Q: What does r2SCAN+rVV10 on rescaled rev-vdW-DF2 geometries give for substitutional Pt at the Mo site 2.3 Å below the Mo/Si-terminated (110) surface of tetragonal MoSi2 (remark: the same calculation in rev-vdW-DF2 missed its lab check on pure metals)?
A: The substitution energy (Pt taken from solid Pt, Mo returned to solid Mo) is 1.64 eV and the segregation energy (from the like site 4.6 Å deep, negative if this site is favored) is -0.47 eV.